Computed values

- NaSmTiO4 [No. 129]: hybrid DFT (HSE06) (remark: 4f levels left out) calculated direct gap Eg^dir 4.31 eV